First-principles data

C6H4CdN6O8Pb2 (space group C2/c) by r²SCAN+rVV10 → electrons per atom (filled shells, H 1s) 0.4, band centre from the valence band top (filled shells, H 1s) -7.24 eV
C₁₃H₉BrF₃N (space group P2₁/m) by r²SCAN+rVV10 → electrons per atom (filled shells, C 2p) 2.7, band centre from the valence band top (filled shells, C 2p) -4.81 eV, electrons per atom (filled shells, H 1s) 0.7, band centre from the valence band top (filled shells, H 1s) -5.10 eV, electrons per atom (filled shells, N 2p) 3.5, band centre from the valence band top (filled shells, N 2p) -3.22 eV
SrNi₂(PO₄)₂·2H₂O (space group C2/m) by r²SCAN+U → electrons per atom (filled shells, O 2p) 5.1, band centre from the valence band top (filled shells, O 2p) -3.49 eV
CuSe₅Sr₂Zr (space group Cmc2₁) by r²SCAN+rVV10 → electrons per atom (filled shells, Cu 3d) 9.6, band centre from the Fermi level (filled shells, Cu 3d) -2.45 eV, electrons per atom (filled shells, Zr 4d) 2.7, electrons per atom (filled shells, Se 4p) 4.9, band centre from the Fermi level (filled shells, Se 4p) -2.36 eV
Ag₃Mg₄Ni (space group P4/mmm) by r2SCAN meta-GGA → electrons per atom (filled shells, Ni 3d) 9.1, band centre from the Fermi level (filled shells, Ni 3d) -1.46 eV, electrons per atom (filled shells, Ag 4d) 9.9, band centre from the Fermi level (filled shells, Ag 4d) -5.43 eV
Sr3MnAs3 (space group Pnma) by r²SCAN+rVV10 → electrons per atom (filled shells, Mn 3d) 5.4, band centre from the Fermi level (filled shells, Mn 3d) -3.09 eV, electrons per atom (filled shells, As 4s) 1.8, band centre from the Fermi level (filled shells, As 4s) -9.82 eV, electrons per atom (filled shells, As 4p) 4.7, band centre from the Fermi level (filled shells, As 4p) -1.63 eV
Ag₂Ca (space group P6/mmm) by r2SCAN meta-GGA → electrons per atom (filled shells, Ag 4d) 9.9, band centre from the Fermi level (filled shells, Ag 4d) -4.95 eV
K2GePoO6 (space group R3) by r2SCAN meta-GGA → electrons per atom (filled shells, Po 6p) 1.4, band centre from the valence band top (filled shells, Po 6p) -4.02 eV, electrons per atom (filled shells, O 2p) 5.0, band centre from the valence band top (filled shells, O 2p) -1.54 eV